First-principles data

Calculations on cubic ZnTe(110) covered by trigonal Te(10$\bar{1}$0) with r2SCAN+rVV10 yield a separation work of 0.382 J m-2, a minimum interfacial distance of 2.92 Å and an interface dipole (ID) of -0.515 eV. With r2SCAN+rVV10, we obtain for rhombohedral Sb$_2$Te$_3$(0001) covered by trigonal Ge$_2$Sb$_2$Te$_5$(0001), coincidence cell 2 a separation work of 0.253 J m-2, a minimum interfacial distance of 3.67 Å and an interface dipole (ID) of 0.00721 eV. Calculations on trigonal Ge$_2$Sb$_2$Te$_5$(0001) covered by orthorhombic Cu$_2$CdGeS$_4$(010) with r2SCAN+rVV10 yield a separation work of 0.278 J m-2, a minimum interfacial distance of 3.48 Å and an interface dipole (ID) of 0.0872 eV. With r2SCAN+rVV10, we obtain for monoclinic TaS$_3$(10$\bar{2}$) covered by face-centered cubic Au(100) a separation work of 0.585 J m-2, a minimum interfacial distance of 2.41 Å and a contact potential difference (CPD) of -0.201 eV. With r2SCAN+rVV10, we obtain for I-4 Ni3P(110) on P4/nmm BaHI(001) (remark: this method failed a lab check: work of separation) a separation work of 0.425 J m-2. Calculations on orthorhombic BiTaO$_4$(010) covered by rhombohedral Sb(0001) with r2SCAN+rVV10 (remark: this method failed a lab check: work of separation) yield a separation work of 0.251 J m-2. With r2SCAN+rVV10, we obtain for bct In(110) covered by hexagonal Tc(0001) a separation work of 2.70 J m-2, a minimum interfacial distance of 2.78 Å and a contact potential difference (CPD) of 0.567 eV. Calculations on cubic GaAs(110) covered by defect chalcopyrite ZnIn$_2$Se$_4$(100) with r2SCAN+rVV10 yield a separation work of 0.523 J m-2, a minimum interfacial distance of 2.36 Å and an interface dipole (ID) of 0.929 eV. With r2SCAN+rVV10, we obtain for L12 Ni$_3$Si(110) covered by hexagonal NbB$_2$(10$\bar{1}$1) a separation work of 4.32 J m-2, a minimum interfacial distance of 1.96 Å and a contact potential difference (CPD) of -0.0596 eV. With r2SCAN+rVV10, we obtain for P-6m2 WC(10-10) on R-3m GaGeTe(0001) (remark: this method failed a lab check: work of separation) a separation work of 0.352 J m-2. Calculations on cubic GaN(110) covered by orthorhombic Ag$_3$PS$_4$(100) with r2SCAN+rVV10 yield a separation work of 0.853 J m-2, a minimum interfacial distance of 2.15 Å and an interface dipole (ID) of -0.637 eV. Calculations on A15 Cr$_3$Si(100) covered by orthorhombic Pd$_2$B(010) with r2SCAN+rVV10 yield a separation work of 3.71 J m-2, a minimum interfacial distance of 2.07 Å and a contact potential difference (CPD) of 0.504 eV. With r2SCAN+rVV10, we obtain for monoclinic ScNbO$_4$(110) covered by polar orthorhombic ZrO$_2$(110) a separation work of 3.39 J m-2, a minimum interfacial distance of 2.00 Å and an interface dipole (ID) of -0.694 eV. With r2SCAN+rVV10, we obtain for tetragonal Ba$_4$As$_2$O(101) covered by rhombohedral Ni$_3$S$_2$(21$\bar{3}$1), coincidence cell 2 (remark: this method failed a lab check: work of separation) a separation work of 1.06 J m-2. Calculations on L12 NbRh$_3$(111) covered by face-centered cubic Al(111) with r2SCAN+rVV10 yield a separation work of 4.92 J m-2, a minimum interfacial distance of 2.51 Å and a contact potential difference (CPD) of -0.981 eV. With r2SCAN+rVV10, we obtain for tetragonal CaMoO$_4$(001) covered by cubic Laves phase YRh$_2$(100) (remark: this method failed a lab check: work of separation) a separation work of 1.75 J m-2.